1. O₁₃Re₂S₂ (Pba2, No. 32): r2SCAN+rVV10 and r2SCAN stiffness coefficient c44 21.1 GPa, stiffness coefficient c55 15.8 GPa, stiffness coefficient c66 40.0 GPa